First-principles data

Crystal  Space group  Case  Functional  Result
ScTa4Fe5 intermetallic  P4/mmm, #123  -  MACE-MPA-0 (machine-learned potential)  Voigt–Reuss–Hill shear modulus 76.63 GPa; VRH Young's modulus 201.2 GPa; C11 291.1 GPa; C12 131.5 GPa; C13 121.7 GPa; C33 283.8 GPa
Co6AgRu2Al6 intermetallic  Fmmm, #69  -  PET-OMat-S (machine-learned potential)  Voigt–Reuss–Hill shear modulus 85.01 GPa; VRH Young's modulus 217.1 GPa; Voigt-Reuss-Hill Poisson ratio ν_VRH 0.277; longitudinal sound speed in the polycrystalline material 6.184 km s⁻¹; transverse elastic wave velocity in the polycrystal 3.436 km s⁻¹; Debye temperature Θ_D from the average sound velocity 488.4 K
tin rhenium fluoride (SnReF6)  R-3, #148  -  SevenNet-l3i5 (machine-learned potential)  Voigt–Reuss–Hill shear modulus 4.19 GPa; VRH Young's modulus 10.39 GPa; C11 8.44 GPa; C12 1.13 GPa; C13 13.11 GPa; C33 39.39 GPa
delafossite ScCuO2  R-3m, #166  -  r²SCAN  Voigt–Reuss–Hill shear modulus 46.83 GPa; VRH Young's modulus 127.2 GPa; C11 222.0 GPa; C12 72.61 GPa; C13 105.6 GPa
barium neodymium oxide (BaNd2O4)  Cmcm, #63  -  MACE-MPA-0 (machine-learned potential)  Voigt–Reuss–Hill shear modulus 40.77 GPa; VRH Young's modulus 107.0 GPa; Voigt-Reuss-Hill Poisson ratio ν_VRH 0.313; longitudinal sound speed in the polycrystalline material 4.810 km s⁻¹; transverse elastic wave velocity in the polycrystal 2.511 km s⁻¹; Debye temperature Θ_D from the average sound velocity 319.3 K
SrMg2La intermetallic  Fm-3m, #225  -  PET-OMat-S (machine-learned potential)  Voigt–Reuss–Hill shear modulus 14.83 GPa; VRH Young's modulus 37.29 GPa; C11 34.44 GPa; C12 21.20 GPa; C44 25.22 GPa; Voigt-Reuss-Hill Poisson ratio ν_VRH 0.257
Pb2HgS2Cl2  C2/m, #12  -  rev-vdW-DF2  Voigt–Reuss–Hill shear modulus 9.76 GPa; VRH Young's modulus 25.59 GPa; Voigt-Reuss-Hill Poisson ratio ν_VRH 0.311; longitudinal sound speed in the polycrystalline material 2.393 km s⁻¹; transverse elastic wave velocity in the polycrystal 1.254 km s⁻¹
rubidium silver rhodium chloride (Rb2AgRhCl6)  Fm-3m, #225  -  PET-OMAD-S (machine-learned potential)  Voigt–Reuss–Hill shear modulus 13.53 GPa; VRH Young's modulus 36.40 GPa; C11 62.91 GPa; C12 27.38 GPa; C44 11.26 GPa; Voigt-Reuss-Hill Poisson ratio ν_VRH 0.345
lithium zirconium sulfide (Li4ZrS4)  I-42m, #121  -  SevenNet-0 (machine-learned potential)  Voigt–Reuss–Hill shear modulus 12.48 GPa; VRH Young's modulus 31.83 GPa; C11 57.86 GPa; C12 13.86 GPa; C13 15.23 GPa; C33 24.82 GPa
Mn2FeNi6 intermetallic  C2/m, #12  -  SevenNet-0 (machine-learned potential)  Voigt–Reuss–Hill shear modulus 50.38 GPa; VRH Young's modulus 136.1 GPa; Voigt-Reuss-Hill Poisson ratio ν_VRH 0.350; longitudinal sound speed in the polycrystalline material 5.094 km s⁻¹; transverse elastic wave velocity in the polycrystal 2.445 km s⁻¹; Debye temperature Θ_D from the average sound velocity 364.3 K
C8H6Se2  P21/c  -  r2SCAN+D3(BJ)  Voigt–Reuss–Hill shear modulus 3.74 GPa; VRH Young's modulus 10.09 GPa; Voigt-Reuss-Hill Poisson ratio ν_VRH 0.351
hafnium zirconium tungsten nitride (Hf3Zr2WN6)  P3m1, #156  -  PET-OMAD-S (machine-learned potential)  Voigt–Reuss–Hill shear modulus 141.7 GPa; VRH Young's modulus 359.2 GPa; C11 453.6 GPa; C12 159.3 GPa; C13 160.3 GPa; C33 447.6 GPa
gold rhodium oxide (AuRhO2)  P63/mmc, #194  -  GGA-PBEsol  Voigt–Reuss–Hill shear modulus 46.94 GPa; VRH Young's modulus 129.9 GPa; C11 241.5 GPa; C12 124.7 GPa; C13 161.1 GPa
ZrCo3 intermetallic  Pm-3m, #221  cell parameters taken from ZrIr3  SevenNet-l3i5 (machine-learned potential)  Voigt–Reuss–Hill shear modulus 19.32 GPa; VRH Young's modulus 52.75 GPa; C11 79.82 GPa; C12 58.05 GPa; C44 28.35 GPa; Voigt-Reuss-Hill Poisson ratio ν_VRH 0.365
Cd3Zn8 intermetallic  C2/m, #12  -  PET-OMat-S (machine-learned potential)  Voigt–Reuss–Hill shear modulus 12.32 GPa; VRH Young's modulus 34.25 GPa; Voigt-Reuss-Hill Poisson ratio ν_VRH 0.391; longitudinal sound speed in the polycrystalline material 3.055 km s⁻¹; transverse elastic wave velocity in the polycrystal 1.295 km s⁻¹; Debye temperature Θ_D from the average sound velocity 167.3 K
Ti8CuPdZn2 intermetallic  I4/mmm, #139  -  PET-OMAD-S (machine-learned potential)  Voigt–Reuss–Hill shear modulus 39.36 GPa; VRH Young's modulus 106.3 GPa; C11 155.4 GPa; C12 82.72 GPa; C13 114.1 GPa; C33 132.8 GPa
Na4K2I5Cl  C2/m, #12  -  SevenNet-l3i5 (machine-learned potential)  Voigt–Reuss–Hill shear modulus 5.63 GPa; VRH Young's modulus 14.79 GPa; Voigt-Reuss-Hill Poisson ratio ν_VRH 0.312; longitudinal sound speed in the polycrystalline material 2.550 km s⁻¹; transverse elastic wave velocity in the polycrystal 1.332 km s⁻¹; Debye temperature Θ_D from the average sound velocity 133.6 K
Hf2SnGeO8  Cmmm  on the lattice of Hf2TiGeO8  MACE-MPA-0 (machine-learned potential)  Voigt–Reuss–Hill shear modulus 99.11 GPa; VRH Young's modulus 259.3 GPa; Voigt-Reuss-Hill Poisson ratio ν_VRH 0.308; longitudinal sound speed in the polycrystalline material 6.616 km s⁻¹; transverse elastic wave velocity in the polycrystal 3.483 km s⁻¹; Debye temperature Θ_D from the average sound velocity 514.4 K
barium sulfide  P63/mmc, #194  -  GGA-PBEsol  Voigt–Reuss–Hill shear modulus 23.06 GPa; VRH Young's modulus 59.07 GPa; C11 67.22 GPa; C12 34.18 GPa; C13 25.84 GPa
lanthanum titanium aluminum oxide (LaTiAl2O6)  P4/mmm, #123  -  SevenNet-0 (machine-learned potential)  Voigt–Reuss–Hill shear modulus 89.87 GPa; VRH Young's modulus 237.2 GPa; C11 341.6 GPa; C12 176.1 GPa; C13 144.5 GPa; C33 362.7 GPa
ordered Ta0.25Nb0.75As0.25P0.75  Cm, #8  -  PET-MAD-S 1.6 (machine-learned potential)  Voigt–Reuss–Hill shear modulus 97.82 GPa; VRH Young's modulus 245.3 GPa; Voigt-Reuss-Hill Poisson ratio ν_VRH 0.254; longitudinal sound speed in the polycrystalline material 6.095 km s⁻¹; transverse elastic wave velocity in the polycrystal 3.501 km s⁻¹; Debye temperature Θ_D from the average sound velocity 456.4 K
titanium carbide (Ti3C)  Pnma, #62  -  PET-OMat-S (machine-learned potential)  Voigt–Reuss–Hill shear modulus 69.81 GPa; VRH Young's modulus 179.7 GPa; Voigt-Reuss-Hill Poisson ratio ν_VRH 0.287; longitudinal sound speed in the polycrystalline material 6.944 km s⁻¹; transverse elastic wave velocity in the polycrystal 3.796 km s⁻¹; Debye temperature Θ_D from the average sound velocity 531.5 K
AgIn2AsSe2  I-4m2, #119  -  r²SCAN  Voigt–Reuss–Hill shear modulus 17.38 GPa; VRH Young's modulus 47.02 GPa; C11 85.49 GPa; C12 30.11 GPa; C13 45.19 GPa; C33 67.77 GPa
ScFe5  P6/mmm  -  MACE-MPA-0 (machine-learned potential)  Voigt–Reuss–Hill shear modulus 79.57 GPa; VRH Young's modulus 196.7 GPa; C11 220.1 GPa; C12 67.71 GPa; C13 72.41 GPa; C33 255.1 GPa